DFT results

* clean CoSi₂(111) surface with Si–Co–Si trilayer termination, C atom (bonded to 2 H, N and C; one of 4 alike) of intact adsorbed Zr(NEtMe)4, coverage 0.91 per nm²: PBEsol ΔSCF on r²SCAN+rVV10 geometries (remark: its lab check passed, but had no case like this) E_B(C 1s) (E_F = 0, calibrated to one experimental line) 285.68 eV
* neutral Li atom interacting with a neutral Ar atom in vacuum, lowest electronic state found, spin-unrestricted: scalar-relativistic r²SCAN ⟨S**2⟩ at r = 1.2 Å 0.75, ⟨S**2⟩ at r = 1.3 Å 0.75, ⟨S**2⟩ at r = 1.4 Å 0.75, ⟨S**2⟩ at r = 1.5 Å 0.75, ⟨S**2⟩ at r = 1.6 Å 0.75, ⟨S**2⟩ at r = 1.8 Å 0.75
* WO2Cl2 adsorbed on W(110): rev-vdW-DF2 (remark: this method missed its lab check on binding energies; a pose with a barely broken bond is lower; some starts fell apart, so it may be short-lived) ΔG of adsorption at 200 °C and a pressure of 10 Pa, harmonic adsorbate model -2.69 eV, ΔG of adsorption at 300 °C and a pressure of 10 Pa, harmonic adsorbate model -2.41 eV, ΔG of adsorption at 400 °C and a pressure of 10 Pa, harmonic adsorbate model -2.13 eV
* 4H-SiC, Ni substitutional on Si, on the 2b site with 4 C neighbours at a mean 1.89 Å: DD-RSH-CAM (remark: this method missed its lab check) highest stable charge q 1 e, lower limit of the stable charge states -2 e
* one extra H2O molecule (intact or dissociated into two OH groups) in amorphous In-Ga-Zn-O (In:Ga:Zn = 2:1:1), at a site beside a void where it rests at charge 0 as two hydroxyls, with O bonded to Zn at 2.07 Å, In at 2.16 Å, In at 2.55 Å, and O bonded to Zn at 1.99 Å, In at 2.10 Å, Fermi level at the conduction band minimum, against water vapour: HSE06 (remark: a learned potential made the glass; not checked against measurements, and a related check on crystals missed; without dispersion; one site in one model; includes a lasting rearrangement of the glass) E^f (q = 0) -0.99 eV
* bare RuAl(110) surface, Cl atom (bonded to Si; one of 2 alike) of intact adsorbed SiCl2, coverage 1.00 per nm²: r²SCAN on r²SCAN+rVV10 geometries (remark: at best metastable, as a reacted form is lower) Bader atomic charge q(Cl) in the electronic ground state -0.75 e, Cl Bader charge (core-hole state, incl. hole charge) -0.08 e, adsorbate Bader electron gain in the core-hole state (overstates charge transfer) 0.75
* the gas-phase dissociative electron attachment e⁻ + SiH3(CH2tBu) → SiH3 + CH2tBu⁻: CCSD(T)//ωB97X-D3(BJ) (remark: not checked against measurements) thermochemical reaction threshold ΔE(0 K) 3.46 eV
* Hf(OEt)4 adsorbed on amorphous SiO2 with 4.1 OH per nm², coverage 0.34 per nm², intact: r²SCAN+rVV10 (remark: this method missed its lab check; one small patch, and a learned potential made the glass; counts from the monomer, though the vapour can be largely dimers; the surface is metastable, as it has a lower form; at best metastable, as a reacted form is lower in r2SCAN+rVV10) adsorption energy E_ads (negative = exothermic) -1.52 eV
* gas-phase dissociative electron attachment e⁻ + Ta(NtBu)(OH) → Ta(NtBu) + OH⁻: B2GP-PLYP-D3(BJ)//ωB97X-D3(BJ) (remark: not checked against measurements) thermochemical reaction threshold ΔE(0 K) 3.33 eV
* gas-phase dissociative electron attachment e⁻ + Ru(allyl)Br(CO)3 → Ru(allyl)(CO)3⁻ + Br: ωB97M-V//ωB97X-D3(BJ) (remark: not checked against measurements) thermochemical reaction threshold ΔE(0 K) 1.06 eV
* N dangling bond (backed by three Ga) with added H near the interface of SiO2 on GaN(1-100), 0.9 Å into the GaN from interface 2: HSE06 (remark: one site in one model; a lower structure may be missing; not checked against measurements) E_pass (vs. H₂ molecules, E_F at GaN midgap, exothermic if negative) -2.59 eV
* amorphous In-Ga-O with In:Ga = 2:1, O atom (bonded to 4 In; 2.86 Å from the defect) at interstitial H (charge -1; as a hydroxyl; nearest metals In at 2.5 Å, Ga at 2.5 Å, In at 2.6 Å, In at 2.6 Å and In at 2.9 Å): r²SCAN (remark: such values missed their lab check; a learned potential made the glass; it may ionize in a larger cell; metals trap two of the electrons, and in HSE06 such forms are almost never as stable as charge +1; includes a lasting rearrangement of the glass) ¹⁷O quadrupole coupling constant (C_Q) -2.80 MHz, η_Q 0.69
* transition state of the gas-phase ligand exchange Mo(CH2CHCH2)Cp(CO)2 + AlH3 → MoH(CH2CHCH2)(CO)2 + AlH2Cp, singlet path, step 1 of 2: ωB97X-D3(BJ) Al-C bond distance (bond that forms during the reaction) 2.32 Å, Al-C Mayer bond order (bond formed by the reaction) 0.42
* neutral H atom interacting with a neutral Ba atom in vacuum, lowest electronic state found, spin-unrestricted: scalar-relativistic r²SCAN ⟨S**2⟩ at r = 0.25 Å 0.76, ⟨S**2⟩ at r = 0.3 Å 0.76, ⟨S**2⟩ at r = 0.35 Å 0.78, ⟨S**2⟩ at r = 0.4 Å 1.04, ⟨S**2⟩ at r = 0.45 Å 1.03, ⟨S**2⟩ at r = 0.5 Å 0.84
* gaseous NH2CH2CH2NH2, 10 Pa in 100 Pa of N2: unimolecular rate theory on ωB97M(2)//PBE0-D3(BJ) (remark: the same calculation in ωB97M-V missed its lab check on main-group rates) log10 of the upper-bound overall first-order rate of one-step unimolecular decomposition in s⁻¹ at 100 °C -25.3, log10 of the upper-bound overall first-order rate of one-step unimolecular decomposition in s⁻¹ at 200 °C -15.9, log10 of the upper-bound overall first-order rate of one-step unimolecular decomposition in s⁻¹ at 300 °C -9.7, log10 of the upper-bound overall first-order rate of one-step unimolecular decomposition in s⁻¹ at 400 °C -5.5, T(k_tot,upper = 0.01 s⁻¹) for one-step unimolecular decomposition 520 °C
* HfO₂ in the tetragonal P42/nmc structure with Gd replacing 6.25% of the cations, charge-balanced by vacancies on 1.56% of the O sites, clamped to the polar phase's (111) plane at +2% biaxial strain, in its own lowest orientation, one quasi-random Hf30Gd2O63 cell: r²SCAN+rVV10 (remark: the tetragonal cell is distorted, and is tetragonal only on average) mean Bader net atomic charge on gadolinium 2.22 e, mean Bader net atomic charge on hafnium 2.73 e, mean Bader net atomic charge on oxygen -1.37 e